First-principles data

Ti2MoAu (space group Fm-3m, cubic) by DFT (PBEsol) => formation energy per atom -0.30 eV/atom